| Formula | Symmetry | System | Method | Remark | Result |
|---|---|---|---|---|---|
| Sc2 Se1 | P4/nmm | - | TM | - | density of states within about 0.2 eV of the Fermi level 0.803 states/eV per atom |
| TiRhAl2 | P-6m2 | - | r2SCAN | - | density of states within about 0.2 eV of the Fermi level 0.741 states/eV per atom; mean Fermi velocity 3.638 10⁵ m/s; shear modulus (Hill average) 78.31 GPa; Young's modulus (Hill average) 198.0 GPa; elastic constant C11 210.1 GPa; elastic constant C12 78.88 GPa |
| O1 Ti4 | Pm-3m | - | TM | - | density of states within about 0.2 eV of the Fermi level 0.744 states/eV per atom |
| Ga1 Ge2 Ni1 Sr1 | I4mm | at the lattice parameters of SrNiSnGe2 | PBEsol | - | density of states within about 0.2 eV of the Fermi level 0.350 states/eV per atom; Drude plasma energy (mean over directions) 4.061 eV; Drude plasma energy (in the basal plane) 3.818 eV; Drude plasma energy (along c) 4.509 eV; resistivity times mean free path, ρλ (mean over directions) 20.28 10⁻¹⁶ Ω m²; resistivity times mean free path, ρλ (in the basal plane) 22.72 10⁻¹⁶ Ω m² |
| Ca1 Cu1 Pt1 Si2 | I-4m2 | under biaxial strain of +2.4% in the (001) plane | HSEsol | - | density of states within about 0.2 eV of the Fermi level 0.330 states/eV per atom; energy relative to the unstrained cell 9.953 meV/atom; mean in-plane stress, positive in tension 3.989 GPa |
| Nb1 Ti1 Zn1 | Imm2 | at the lattice parameters of TiNbAl | LDA | - | density of states within about 0.2 eV of the Fermi level 0.759 states/eV per atom; mean Fermi velocity 3.343 10⁵ m/s |
| Ag6In | C2/m | - | WC | - | density of states within about 0.2 eV of the Fermi level 0.281 states/eV per atom |
| Co1 Mn1 | Pm-3m | - | HSE06 | - | density of states within about 0.2 eV of the Fermi level 0.868 states/eV per atom; spin polarisation near the Fermi level -68.88 %; largest spin moment on one atom 3.992 μB |
| Hf2 S1 Se2 Te1 | P3m1 | - | vdW-DF3-opt2 | - | density of states within about 0.2 eV of the Fermi level 0.219 states/eV per atom |
| Ga1 Rh7 | Fm-3m | uniaxially strained by +0.8% along [001] | HSE06 | - | density of states within about 0.2 eV of the Fermi level 0.807 states/eV per atom; energy relative to the unstrained cell 0.683 meV/atom; uniaxial stress, positive in tension 2.021 GPa |
| Hf1 S2 Te2 Zr1 | P-3m1 | (0001) in-plane biaxial strain of +1.5%, no out-of-plane cell relaxation | HSE06 | - | density of states within about 0.2 eV of the Fermi level 0.226 states/eV per atom |
| Br2 La1 | R3m | under biaxial strain of +2.4% in the (0001) plane | HSE06+D3(BJ) | doubtful: the average over energy may be far from the value at the Fermi level itself, and can even change the other way | density of states within about 0.2 eV of the Fermi level 1.272 states/eV per atom |
| Ga1 Sb1 Sn1 Te4 | R3m | - | optB88-vdW | - | density of states within about 0.2 eV of the Fermi level 0.366 states/eV per atom |
| Nb4 Ni1 | C2/m | - | PBEsol | - | density of states within about 0.2 eV of the Fermi level 0.939 states/eV per atom; shear modulus (Hill average) 57.16 GPa; Young's modulus (Hill average) 155.4 GPa; Poisson's ratio (Hill average) 0.359; longitudinal speed of sound in a polycrystal 5.412 km/s; transverse speed of sound in a polycrystal 2.539 km/s |
| ScZrP2 | R-3m | - | TM | - | density of states within about 0.2 eV of the Fermi level 0.373 states/eV per atom; mean Fermi velocity 6.437 10⁵ m/s |
| Ba2 Cu1 F2 O2 | I4/mmm | - | LDA | - | density of states within about 0.2 eV of the Fermi level 0.107 states/eV per atom |
| MoIr4Al5 | P4/mmm | - | r2SCAN | - | density of states within about 0.2 eV of the Fermi level 0.414 states/eV per atom |
| Cd6 Ga2 N1 | Fm-3m | - | r2SCAN | - | density of states within about 0.2 eV of the Fermi level 0.343 states/eV per atom |
| Al1 Mo1 Ni1 | Imma | - | r2SCAN | - | density of states within about 0.2 eV of the Fermi level 0.535 states/eV per atom; Drude plasma energy (mean over directions) 3.387 eV; resistivity times mean free path, ρλ (mean over directions) 15.36 10⁻¹⁶ Ω m² |
| Cu7 Rh1 | P4/mmm | - | r2SCAN | - | density of states within about 0.2 eV of the Fermi level 0.412 states/eV per atom |
| NbCo4Al5 | P4/mmm | - | PBEsol | - | density of states within about 0.2 eV of the Fermi level 0.531 states/eV per atom; shear modulus (Hill average) 111.1 GPa; Young's modulus (Hill average) 277.1 GPa; elastic constant C11 310.0 GPa; elastic constant C12 116.8 GPa; elastic constant C13 130.5 GPa |
| Ag1 Cu3 In1 | Cm | - | PBEsol+SOC | - | density of states within about 0.2 eV of the Fermi level 0.289 states/eV per atom |
| Pd5Cd | Cmmm | - | LDA | - | density of states within about 0.2 eV of the Fermi level 1.168 states/eV per atom |
| Zn5Cu3 | P4/mmm | - | PBEsol | - | density of states within about 0.2 eV of the Fermi level 0.227 states/eV per atom; shear modulus (Hill average) 34.50 GPa; Young's modulus (Hill average) 94.72 GPa; elastic constant C11 142.8 GPa; elastic constant C12 113.9 GPa; elastic constant C13 119.8 GPa |
| C1 N2 Nb1 Zr2 | I4mm | - | HSE06 | - | density of states within about 0.2 eV of the Fermi level 0.266 states/eV per atom |
| Cu1 Ru1 Zn1 | P4/nmm | - | vdW-DF-cx | - | density of states within about 0.2 eV of the Fermi level 0.489 states/eV per atom |
| Fe1 Hf2 Mn3 | R-3m | uniaxially strained by +2% along [0001] | HSE06 | - | density of states within about 0.2 eV of the Fermi level 0.341 states/eV per atom; spin polarisation near the Fermi level 50.57 %; largest spin moment on one atom 3.850 μB |
| S3 Te1 Zr2 | P3m1 | - | BEEF-vdW | - | density of states within about 0.2 eV of the Fermi level 0.265 states/eV per atom |
| In1 Lu1 Mg1 Sc1 | F-43m | at the lattice parameters of MgLaScIn | SG4 | - | density of states within about 0.2 eV of the Fermi level 0.835 states/eV per atom; mean Fermi velocity 3.168 10⁵ m/s |
| MgCuNi2C | P4/mmm | - | PBEsol | - | density of states within about 0.2 eV of the Fermi level 0.520 states/eV per atom; shear modulus (Hill average) 73.74 GPa; Young's modulus (Hill average) 194.3 GPa; elastic constant C11 357.1 GPa; elastic constant C12 108.4 GPa; elastic constant C13 89.05 GPa |
| Hf3 S1 Se4 Te1 | P3m1 | uniaxially strained by +1% along [11-20] | LAK | - | density of states within about 0.2 eV of the Fermi level 0.136 states/eV per atom |
| 3R-TaS2 | - | - | LAK | - | density of states within about 0.2 eV of the Fermi level 0.730 states/eV per atom; mean Fermi velocity 2.727 10⁵ m/s |